formula	system	functional	remark	segregation energy from the film's middle (negative if favorable) [eV per Hf]
substrate-free cubic CeO2 film (Fm-3m fluorite phase, (111) orientation, 6 cation layers)	p(1×2), clean surfaces, 1 Hf on Ce sites per 102 Å², dopants in the top cation layer	r2SCAN+rVV10	this method missed its lab check	0.167
unsupported 6-cation-layer ZrO2 (001) slab cleaved from the monoclinic P21/c phase	bare 2×1 supercell of 54 Å² with 1 Hf substituting for Zr, dopants in cation layer 2 from the surface	PBEsol on r2SCAN+rVV10 geometries	the same calculation in r2SCAN+rVV10 missed its lab check	-0.021